Calculated properties

SiH2Cl adsorbed on a Ni/Si-terminated NiSi(111) slab already carrying 0.6 iPr-dad per nm², 1.54 nm² cell, iPr-dad: 1,4-diisopropyl-1,4-diazabutadiene
functional: RPBE//rev-vdW-DF2
remark: the same calculation in rev-vdW-DF2 missed its lab check on clean surfaces; the clean surface's cell may differ in width
adsorption energy relative to that on the clean surface (positive = destabilized): -0.03 eV

diffusion of the pair of substitutional Cl and a vacancy on Al sites along the coincidence interface of Al-terminated θ-CuAl2(001) with O-terminated α-quartz SiO2(0001), matched at 3:5 surface cells, rotated by 15°, SiO2 strained by 3.5% and -0.4%
functional: RPBE
remark: the same calculation in r2SCAN missed its lab check; an idealized interface
diffusion barrier along [010]: 2.72 eV
diffusion barrier along [-100]: 2.72 eV
lowest activation energy for migration along the boundary minus that in the bulk: 1.61 eV
migration barrier in the easiest direction minus the bulk's, plus the segregation energy: -1.80 eV

gaseous Zr(NMe2)4, name: tetrakis(dimethylamido)zirconium (TDMAZ)
functional: G0W0@ωB97X-D3(BJ)//ωB97X-D3(BJ)
remark: not checked against measurements
vertical ionization energy from occupied level 7 (counted from the HOMO, degenerate levels as one): 14.7 eV
vertical ionization energy from occupied level 8 (counted from the HOMO, degenerate levels as one): 15.1 eV
vertical ionization energy from occupied level 9 (counted from the HOMO, degenerate levels as one): 15.3 eV
vertical ionization energy from occupied level 10 (counted from the HOMO, degenerate levels as one): 15.7 eV
vertical ionization energy from occupied level 11 (counted from the HOMO, degenerate levels as one): 19.5 eV
vertical ionization energy from occupied level 12 (counted from the HOMO, degenerate levels as one): 22.5 eV

wurtzite AlN (P63mc), W on Al's site, charge +2, spin 1/2, about Cs symmetry, nucleus: N with 1 W at 1.96 Å and 3 Al at 1.96 Å, 1.96 Å from the atom with the most spin
functional: PBEsol on HSE06 geometries
¹⁴N isotropic hyperfine coupling constant: -2.59 MHz
nitrogen-14 anisotropic hyperfine parameter (A∥ − a)/2: 3.17 MHz
CQ(¹⁴N): -0.73 MHz
net spin within the atom's Voronoi cell: 0.071 electrons